{"compound": "Cs4WS5", "space_group": "P21/m", "method": "r2SCAN", "volumetric mass density [g/cm^3]": 3.46, "energy relative to competing phases [meV/atom]": 57, "E_coh per atom [eV atom⁻¹]": 3.71}
{"compound": "Zr2Cr3Ni", "space_group": "Cmcm", "method": "r2SCAN", "volumetric mass density [g/cm^3]": 6.89, "energy relative to competing phases [meV/atom]": 128, "E_coh per atom [eV atom⁻¹]": 4.44, "DOS(EF) [per eV per atom]": 0.74}
{"compound": "Pt2CrO7", "space_group": "P-1", "method": "r2SCAN+rVV10", "volumetric mass density [g/cm^3]": 8.59, "E_coh per atom [eV atom⁻¹]": 4.63}
{"compound": "Ba2ZrMoO6", "space_group": "P4/mmm", "method": "HSE06", "volumetric mass density [g/cm^3]": 6.61, "energy relative to competing phases [meV/atom]": 11}
{"compound": "Al2Si", "space_group": "P21/m", "system": "spin polarisation off", "method": "r2SCAN", "volumetric mass density [g/cm^3]": 2.54, "E_coh per atom [eV atom⁻¹]": 3.85, "DOS(EF) [per eV per atom]": 0.30}
{"compound": "AgGaSn7", "space_group": "P-43m", "method": "r2SCAN+rVV10", "volumetric mass density [g/cm^3]": 6.11, "energy relative to competing phases [meV/atom]": 80, "E_coh per atom [eV atom⁻¹]": 3.31, "DOS(EF) [per eV per atom]": 0.13}
{"compound": "BaSc2Sn3", "space_group": "P6/mmm", "method": "r2SCAN", "volumetric mass density [g/cm^3]": 5.62, "energy relative to competing phases [meV/atom]": 83, "E_coh per atom [eV atom⁻¹]": 3.98, "DOS(EF) [per eV per atom]": 0.48}
{"compound": "VMnAu", "space_group": "P4/nmm", "method": "PBEsol", "volumetric mass density [g/cm^3]": 12.42, "energy relative to competing phases [meV/atom]": 186, "DOS(EF) [per eV per atom]": 0.77}
{"compound": "Cu6ZnSn", "space_group": "R-3m", "method": "r2SCAN", "volumetric mass density [g/cm^3]": 9.04, "energy relative to competing phases [meV/atom]": 54, "E_coh per atom [eV atom⁻¹]": 3.50, "DOS(EF) [per eV per atom]": 0.27}
{"compound": "Zn3TiN2", "space_group": "Cm", "system": "spin polarisation off", "method": "r2SCAN", "volumetric mass density [g/cm^3]": 5.69, "E_coh per atom [eV atom⁻¹]": 3.74, "DOS(EF) [per eV per atom]": 0.099}
{"compound": "Hg3BeS4", "space_group": "Pmn21", "method": "r2SCAN+rVV10", "volumetric mass density [g/cm^3]": 6.95, "energy relative to competing phases [meV/atom]": 49, "E_coh per atom [eV atom⁻¹]": 2.74}
{"compound": "CoMn2O5", "space_group": "Cc", "method": "r2SCAN+U", "volumetric mass density [g/cm^3]": 5.49}
{"compound": "Sr7Sn(BO3)6", "space_group": "R-3", "method": "r2SCAN", "volumetric mass density [g/cm^3]": 4.34, "energy relative to competing phases [meV/atom]": -5, "E_coh per atom [eV atom⁻¹]": 6.21}
{"compound": "ScMg3Pd4BiTe3", "space_group": "P-43m", "method": "r2SCAN+rVV10", "volumetric mass density [g/cm^3]": 7.29, "energy relative to competing phases [meV/atom]": 88, "E_coh per atom [eV atom⁻¹]": 3.89, "DOS(EF) [per eV per atom]": 0.03}
{"compound": "ZnGa2SiS6", "space_group": "C2", "system": "no spin", "method": "r2SCAN+rVV10", "volumetric mass density [g/cm^3]": 3.34, "E_coh per atom [eV atom⁻¹]": 3.94}
{"compound": "Ca3HfAu4InBi3", "space_group": "P-43m", "method": "r2SCAN", "volumetric mass density [g/cm^3]": 9.71, "E_coh per atom [eV atom⁻¹]": 3.56, "DOS(EF) [per eV per atom]": 0.204}
{"compound": "SrPdBi2", "space_group": "Pmm2", "system": "spin polarisation off", "method": "r2SCAN", "volumetric mass density [g/cm^3]": 8.54, "E_coh per atom [eV atom⁻¹]": 3.22, "DOS(EF) [per eV per atom]": 0.495}
{"compound": "YMgFe2", "space_group": "R3m", "method": "r2SCAN", "volumetric mass density [g/cm^3]": 4.84, "energy relative to competing phases [meV/atom]": 241, "E_coh per atom [eV atom⁻¹]": 3.61, "DOS(EF) [per eV per atom]": 0.48}
{"compound": "VMo3N4", "space_group": "P-6m2", "method": "r2SCAN", "volumetric mass density [g/cm^3]": 8.45, "E_coh per atom [eV atom⁻¹]": 5.74, "DOS(EF) [per eV per atom]": 0.515}
{"compound": "ordered LaSb0.8P0.2", "space_group": "C2/m", "method": "r2SCAN+rVV10", "volumetric mass density [g/cm^3]": 6.05, "energy relative to competing phases [meV/atom]": 25, "E_coh per atom [eV atom⁻¹]": 5.14, "DOS(EF) [per eV per atom]": 0.08}
{"compound": "In2GeSe5", "space_group": "R-3m", "method": "r2SCAN+rVV10", "volumetric mass density [g/cm^3]": 6.03, "energy relative to competing phases [meV/atom]": 224, "E_coh per atom [eV atom⁻¹]": 3.17, "DOS(EF) [per eV per atom]": 0.18}
{"compound": "HoTi2Al", "space_group": "R-3m", "method": "r2SCAN", "volumetric mass density [g/cm^3]": 5.82, "energy relative to competing phases [meV/atom]": 84, "DOS(EF) [per eV per atom]": 0.74}
{"compound": "Li3O2", "space_group": "P63/mmc", "method": "r2SCAN", "volumetric mass density [g/cm^3]": 1.89, "energy relative to competing phases [meV/atom]": 198, "E_coh per atom [eV atom⁻¹]": 3.69, "DOS(EF) [per eV per atom]": 0.35}
{"compound": "NiFeAl2S5", "space_group": "Cm", "method": "r2SCAN+rVV10", "volumetric mass density [g/cm^3]": 3.58, "energy relative to competing phases [meV/atom]": 22, "E_coh per atom [eV atom⁻¹]": 4.55}